Calculated properties

When rock-salt hafnium mononitride in Fm-3m (uniaxial strain ε = +2.4% along [111]) is calculated with PBEsol, the calculated bandgap is 0.0 eV. Experiment gives unstrained HfN (Fm-3m) a band gap of 0 eV (a metal, no gap).

We ran HSE06 on orthorhombic tridymite (SiO2) in C2221 (at 1.5 GPa) and found that its calculated bandgap is 7.6 eV. In the lab, SiO2 (phase not stated) at ambient pressure shows a band gap of 9.0 eV (300 K).

We ran PBEsol on Cd3ZnTe4 in I-42m and found that its lowest optical phonon frequency at Γ (imaginary shown as negative) is 37.16 cm-1.

When CdZnSeTe in I212121 (under an applied pressure of 8 GPa) is calculated with HSE06, the a-axis length is 5.927 angstrom, the length of lattice vector b is 5.943 angstrom, the length of lattice vector c is 11.58 angstrom, the mass density is 6.259 g cm⁻³, the ⟨d_NN⟩ is 2.477 angstrom and the shortest Cd–X distance (X in the first shell) is 2.585 angstrom.

When YLaPdCu in F-43m is calculated with r²SCAN+D3(BJ)-ATM, the density of states within about 0.2 eV of the Fermi energy is 0.689 states/eV per atom and the mean Fermi velocity ⟨v_F⟩ is 4.693 10⁵ m/s.

We ran r2SCAN on TaTiC in Cm and found that its formation enthalpy is -0.7 eV per atom.

When rhombohedral BTO (uniaxial strain ε = -1.6% along [1-100]) is calculated with MGGAC, the calculated bandgap is 2.8 eV. In experiments on unstrained BaTiO3 (phase not stated), the band gap is 3.41 eV (polycrystal, thermal gap extrapolated to 0 K from high-temperature redox enthalpies, high-temperature equilibrium conductivity).

We ran HSE06 on Li2AlIrO4 in P2/m and found that its calculated minimum direct band gap is 3.676 eV.

When LaYPtPd in Amm2 is calculated with HSE06, the average volume per atom is 24 Å3/atom.

When B6P2AsSb3 in P3m1 ((10-10) in-plane biaxial strain of -2.4%) is calculated with PET-MAD-S 1.6 (machine-learned potential), the average volume per atom is 15 Å3/atom.

We ran MACE-MPA-0 (machine-learned potential) on HfMo5Ge2 in P-4m2 and found that its formation enthalpy is -0.2 eV per atom.

We ran HSE06 on SnFe3Ge2 in P6/mmm and found that its formation enthalpy is 0.0 eV per atom.